DFT results

With PBE0-D3(BJ)/SMD//B3LYP-D4 with 12 explicit outer waters, we obtain for the loss of H⁺ from [Sr(C3H3O4)(H2O)6]⁺ with uptake of H2O, giving neutral [Sr(C3H2O4)(H2O)7] in aqueous solution (ligand, in any protonation state: malonate) (remark: the same calculation in ωB97M-V/SMD missed its lab check; the method's mean absolute error on like measurements is 2.2 log units) an acidity constant pK_a at 25 °C of 2.1.
Calculations on gaseous Co(vtms)(CO)2(NO) (name: dicarbonyl(nitrosyl)(vinyltrimethylsilane)cobalt) with ωB97X-D3(BJ) yield a minimum center–ligand bond length r(Co–C) of 1.832 angstrom, a maximum Co–C distance (central atom to ligand) of 2.179 angstrom, a r(Co-N) of 1.699 angstrom, a ∠C–Co–C of 102 deg, an angle subtended at Co by C and N of 114 deg and a smallest C-Co-vtms angle of 104 degrees.
With LC-ωPBE-D3(BJ)/SMD//B3LYP-D4 with no outer waters, we obtain for the aqueous equilibrium [Sb(OH)6]⁻ + C6H8O7 ⇌ [Sb(C6H5O7)(OH)3]⁻ + 3 H2O (ligand, in any protonation state: citrate) (remark: not checked against measurements, and ωB97M-V/SMD's mean absolute error on binding constants is 9.3 log units) a log_10 K (25 °C) of 12.9.
Calculations on a Zn atom (bonded to 4 O; 3.82 Å from the defect) at an O vacancy holding two H (charge +2; as one H on metal and a hydroxyl; the missing O was bonded to 1 Ga and 3 Zn; nearest metals Zn at 1.7 Å, Zn at 2.0 Å, Zn at 2.9 Å, Ga at 3.0 Å and Zn at 3.1 Å) in amorphous oxide of Ga and Zn in the atomic ratio 1:2 with HSE06 on r²SCAN geometries (remark: such values missed their lab check; a learned potential made the glass; includes a lasting rearrangement of the glass) yield a ⁶⁷Zn quadrupole coupling constant (C_Q) of 11.9 MHz.